Computed values

formula, symmetry, system, functional, result
Ge3Hf3N8, No. 146, -, PBEsol, volume 13.3 Å³ per atom
double perovskite Ba2MnMoO6, -, -, r2SCAN, net magnetic moment 0.00 μB per atom
MgCdCl4, -, "sheet, +1% uniaxial strain in its plane, at right angles to a shortest lattice vector", PET-OMAD-S+D3(BJ) (machine-learned potential), "energy relative to the unstrained cell 0.408 meV/atom; uniaxial stress, positive in tension 0.327 N/m"
ordered KCl0.5Br0.5, No. 166, -3% biaxial strain in the (0001) plane, vdW-DF2, "energy relative to the unstrained cell 4.954 meV/atom; mean in-plane stress, positive in tension -0.787 GPa"
ordered NiGe0.25Si0.75, No. 6, +2% uniaxial strain along [010], PW91, density of states within about 0.2 eV of the Fermi level 0.294 states/eV per atom
Sc3GaAl2N6, No. 38, "+2.4% biaxial strain in the (100) plane, other dimensions held", r2SCAN, "hole mass (harmonic mean over directions) 0.417 m_e; energy relative to the unstrained cell 17.26 meV/atom; mean in-plane stress, positive in tension 9.351 GPa"
Ba3Zr2O7, I4/mmm, +4.5% shear strain between [110] and [001], optB88-vdW, hole mass (harmonic mean over directions) 1.365 m_e; energy relative to the unstrained cell 5.867 meV/atom; shear stress 2.687 GPa
NaBaZrBiO6, No. 129, -1.5% uniaxial strain along [110], PBE, mean electron effective mass 0.38 electron masses